First-principles data

bare W(110) surface, reaction Mo(NtBu)2(NMe2)2 → Mo(NtBu)2(NMe2)* + NMe2* (Mo(NtBu)2(NMe2)2 = bis(tert-butylimido)bis(dimethylamido)molybdenum) at a full inhibitor layer of butanethiol (bound by BuSH → C4H9* + S* + ½ H2; 2.7 per nm²), less one molecule per cell,, in-plane cell area 1.48 nm² | rev-vdW-DF2//r2SCAN+rVV10 (remark: not checked against measurements) | transition-state energy (relative to the separated reactants) -0.24 eV | activation barrier (from the adsorbed state) 0.67 eV | shift of the transition-state energy by the inhibitor (inhibited less uninhibited surface, each at its best site) 4.51 eV | reaction energy (from the separated reactants to the adsorbed products) -0.40 eV
amorphous SiO2 with a methylated surface, used as a model of SiOCH, having 2.8 Si-CH3 and 1.4 OH per square nanometer, reaction O-H* + benzaldehyde → O-(benzaldehyde·H)*, in-plane cell area 1.45 nm² | r2SCAN+rVV10 (remark: this method missed its lab check on barriers; one patch of a glass that a learned potential made; the slab may have a lower form) | transition-state energy (relative to the separated reactants) 0.72 eV
bare (100) face of TiN, reaction [CHO2]* + Ru(EtCp)2 → EtCp* + [CHO2]Ru(EtCp)* (Ru(EtCp)2 = bis(ethylcyclopentadienyl)ruthenium) at a full inhibitor layer of HCOOH (bound by HCOOH → CHO2* + ½ H2; 5.6 per nm²), in-plane cell area 1.78 nm² | rev-vdW-DF2//r2SCAN+rVV10 (remark: not checked against measurements; from a constrained structure, not a true saddle) | transition-state energy (relative to the separated reactants) 3.25 eV | activation barrier (from the adsorbed state) 3.96 eV
bare Ru(0001) surface, reaction RuCpEt(CO)2 → Ru(C5H5)Et(CO)* + CO* (RuCpEt(CO)2 = dicarbonyl(cyclopentadienyl)(ethyl)ruthenium) at a full inhibitor layer of bis(dimethylamino)dimethylsilane (bound by SiMe2(NMe2)2 → SiC6H17N2* + ½ H2; 1.9 per nm²), in-plane cell area 1.57 nm² | rev-vdW-DF2//r2SCAN+rVV10 (remark: not checked against measurements; an unconfirmed saddle; the inhibitors move aside, over an unknown barrier) | transition-state energy (relative to the separated reactants) 0.99 eV | activation barrier (from the adsorbed state) 1.51 eV | shift of the transition-state energy by the inhibitor (inhibited less uninhibited surface, each at its best site) 3.64 eV
amorphous Al2O3 with 7.2 OH/nm², reaction [C5H7O2]* + Ru(EtCp)2 → EtCp* + [C5H7O2]Ru(EtCp)* (Ru(EtCp)2 = bis(ethylcyclopentadienyl)ruthenium) at a full inhibitor layer of acetylacetone (enol) (bound by Hacac + OH* → C5H7O2* + H2O; 3.6 per nm²), in-plane cell area 1.11 nm² | HSE06-D3(BJ)//r2SCAN+rVV10 (remark: not checked against measurements; a surface atom is drawn up, over an unknown barrier; from a constrained structure, not a true saddle; one patch of a glass that a learned potential made; the slab has a lower form) | transition-state energy (relative to the separated reactants) 3.67 eV
amorphous HfO2 with 6.7 OH/nm², reaction [C6H6N]* + Hf(MeCp)2Me(OMe) → Me* + [C6H6N]Hf(MeCp)2(OMe) (Hf(MeCp)2Me(OMe) = methoxo(methyl)bis(methylcyclopentadienyl)hafnium) at a full inhibitor layer of aniline (bound by aniline + OH* → C6H6N* + H2O; 4.2 per nm²), less one molecule per cell,, in-plane cell area 1.19 nm² | HSE06-D3(BJ)//r2SCAN+rVV10 (remark: not checked against measurements; one patch of a glass that a learned potential made) | transition-state energy (relative to the separated reactants) 1.44 eV | activation barrier (from the adsorbed state) 2.43 eV | reaction energy (from the separated reactants to the adsorbed products) -0.46 eV | reaction energy (from the separated reactants to the separated products) 0.73 eV
amorphous Si3N4 surface with 4.3 NH2 nm⁻² and 4.3 NH nm⁻², reaction N-H* + HfCl4 → N-HfCl3* + HCl at a full inhibitor layer of acetic acid (bound by AcOH + NH2* → C2H3O2* + NH3; 4.3 per nm²), in-plane cell area 1.16 nm² | rev-vdW-DF2//r2SCAN+rVV10 (remark: not checked against measurements; its edge-sharing tetrahedra may be unusually reactive; one patch of a glass that a learned potential made; the slab has a lower form) | transition-state energy (relative to the separated reactants) 0.57 eV | activation barrier (from the adsorbed state) 2.08 eV | shift of the transition-state energy by the inhibitor (inhibited less uninhibited surface, each at its best site) 1.64 eV | reaction energy (from the separated reactants to the adsorbed products) 0.54 eV | reaction energy (from the separated reactants to the separated products) 0.52 eV
bare Cu(111), reaction RuO4 → RuO3* + O* at a full inhibitor layer of benzotriazole (bound by benzotriazole → C6H4N3* + ½ H2; 4.7 per nm²), 1.48 nm² cell | optB88-vdW//r2SCAN+rVV10 (remark: not checked against measurements; the inhibitors move aside, over an unknown barrier; the top may be a constrained point on the way into the layer) | transition-state energy (relative to the separated reactants) 0.83 eV | shift of the transition-state energy by the inhibitor (inhibited less uninhibited surface, each at its best site) 2.73 eV
bare Mo(110) surface, reaction Mo(CO)6 → Mo(CO)5* + CO* at a full inhibitor layer of acetylacetone (enol) (bound by Hacac → C5H7O2* + ½ H2; 3.3 per nm²), in-plane cell area 1.54 nm² | r2SCAN+rVV10 (remark: not checked against measurements; from a constrained structure, not a true saddle) | transition-state energy (relative to the separated reactants) 0.92 eV | activation barrier (from the adsorbed state) 1.38 eV | shift of the transition-state energy by the inhibitor (inhibited less uninhibited surface, each at its best site) 6.23 eV
GeO2 glass, reaction Ge-O + H2 → Ge-H + H-O of one molecule with one Ge-O bond, one bond chosen as representative, 1.74 Å long, coordination 4 O at the attacked Ge and 2 Ge at the leaving O, angle at that O 126° | r2SCAN on r2SCAN+rVV10 geometries (remark: barely checked against measurements; a learned potential made the glass; probably about 0.2 eV too low, to judge by coupled cluster on molecules; reducing the cations instead may be far more favourable) | transition-state energy (relative to the free gas and the empty glass) 2.17 eV | activation barrier (from the molecule's lowest state beside the bond) 2.17 eV